Simulation summary

When Th3SnO7 (space group P4/nmm) is calculated with r2SCAN meta-GGA, the calculated smallest direct gap is 2.81 eV.